Computed values

* hafnium digermanide (HfGe2) (space group Fddd): r2SCAN meta-GGA theoretical density 10.19 g cm⁻³, average nearest-neighbor distance ⟨d_NN⟩ 2.709 Å, lattice parameter a 5.213 Å, b-axis lattice constant 8.912 Å, cell length c 9.082 Å, mean distance d_avg of the 10 nearest atoms from the Hf site 2.889 Å
* aluminum nitride (AlN) (space group P4_2/mnm): r2SCAN meta-GGA theoretical density 3.150 g cm⁻³, average nearest-neighbor distance ⟨d_NN⟩ 1.862 Å, lattice parameter a 5.282 Å, cell length c 3.098 Å, closest interatomic contact involving aluminum 1.862 Å; vs experiment: AlN (2H, P63mc): density 3.26 g/cm³
* lutetium oxide (Lu2O3) (space group Pnma): r2SCAN meta-GGA theoretical density 11.08 g cm⁻³, average nearest-neighbor distance ⟨d_NN⟩ 2.215 Å, lattice parameter a 5.853 Å, b-axis lattice constant 3.228 Å, cell length c 12.63 Å, average distance from Lu to its 6 nearest neighbors 2.284 Å; vs experiment: Lu2O3 (Ia-3): density 9.4 g/cm³ (powder)
* NbTa5C6 (space group P-3m1): r2SCAN meta-GGA theoretical density 13.30 g cm⁻³, average nearest-neighbor distance ⟨d_NN⟩ 2.228 Å, lattice parameter a 3.155 Å, cell length c 15.49 Å, mean distance d_avg of the 6 nearest atoms from the Nb site 2.249 Å
* Ca2ZnO3 (space group P2_1/m): GGA-PBEsol theoretical density 4.402 g cm⁻³, average nearest-neighbor distance ⟨d_NN⟩ 2.240 Å, lattice parameter a 5.655 Å, b-axis lattice constant 3.247 Å, cell length c 7.955 Å, β (conventional cell) 91.61 degrees
* Ti4SiO (space group P2/m): GGA-PBEsol theoretical density 4.730 g cm⁻³, average nearest-neighbor distance ⟨d_NN⟩ 2.156 Å, lattice parameter a 4.398 Å, b-axis lattice constant 2.845 Å, cell length c 6.855 Å, β (conventional cell) 105.4 degrees
* ordered Mg0.6Zn0.4Se (space group R-3m): HSE06 hybrid DFT theoretical density 5.008 g cm⁻³, average nearest-neighbor distance ⟨d_NN⟩ 2.695 Å, lattice parameter a 3.830 Å, cell length c 46.86 Å, mean distance d_avg of the 6 nearest atoms from the Se site 2.708 Å
* TiNi2Si (space group P63/mmc): r2SCAN meta-GGA theoretical density 6.499 g cm⁻³, average nearest-neighbor distance ⟨d_NN⟩ 2.379 Å, lattice parameter a 3.864 Å, cell length c 7.641 Å, mean distance d_avg of the 8 nearest atoms from the Ti site 2.563 Å
* NiZnSn2O6 (space group R3): GGA-PBEsol theoretical density 6.786 g cm⁻³, average nearest-neighbor distance ⟨d_NN⟩ 2.033 Å, lattice parameter a 5.282 Å, cell length c 13.90 Å, mean distance d_avg of the 6 nearest atoms from the Ni site 2.079 Å
* ordered Cu4Sn0.5Si0.5 (space group P4/m): r2SCAN meta-GGA theoretical density 8.689 g cm⁻³, average nearest-neighbor distance ⟨d_NN⟩ 2.495 Å, lattice parameter a 5.790 Å, cell length c 3.734 Å, average distance from Si to its 12 nearest neighbors 2.543 Å, average distance from Sn to its 12 nearest neighbors 2.682 Å
* Al2Pd3Zn (space group P4/mmm): r2SCAN meta-GGA theoretical density 8.601 g cm⁻³, average nearest-neighbor distance ⟨d_NN⟩ 2.618 Å, lattice parameter a 3.044 Å, cell length c 9.138 Å, mean distance d_avg of the 14 nearest atoms from the Al site 2.806 Å
* AgRhPdZn (space group F-43m): r2SCAN meta-GGA theoretical density 10.73 g cm⁻³, average nearest-neighbor distance ⟨d_NN⟩ 2.679 Å, lattice parameter a 6.187 Å, mean distance d_avg of the 8 nearest atoms from the Ag site 2.679 Å
* A15 Zr3Au: r2SCAN meta-GGA theoretical density 9.341 g cm⁻³, average nearest-neighbor distance ⟨d_NN⟩ 2.837 Å, lattice parameter a 5.510 Å, average distance from Zr to its 14 nearest neighbors 3.202 Å; vs experiment: a = 5.482 Å (A15)
* K4NiP2S8 (space group P-1): HSE06 hybrid DFT theoretical density 2.178 g cm⁻³, average nearest-neighbor distance ⟨d_NN⟩ 2.355 Å, lattice parameter a 6.518 Å, b-axis lattice constant 6.945 Å, cell length c 9.152 Å, mean distance d_avg of the 4 nearest atoms from the Ni site 2.216 Å
* ordered In0.75Ga0.25Te0.25Se0.75 (space group Pm): r2SCAN meta-GGA theoretical density 5.723 g cm⁻³, average nearest-neighbor distance ⟨d_NN⟩ 2.625 Å, lattice parameter a 4.986 Å, b-axis lattice constant 4.135 Å, cell length c 10.96 Å, β (conventional cell) 90.33 degrees
* AuCuAl (space group P3m1): r2SCAN meta-GGA theoretical density 10.89 g cm⁻³, average nearest-neighbor distance ⟨d_NN⟩ 2.584 Å, lattice parameter a 4.253 Å, cell length c 2.798 Å, mean distance d_avg of the 11 nearest atoms from the Al site 2.769 Å